Computed values

formula	space group	theory	remark	ΔE_mix vs. P4/mmm MoIr3Al2 and P4/mmm MoRu3Al2 [meV atom⁻¹]
MoRu2IrAl2	I4mm	r²SCAN+SOC	doubtful	-22.50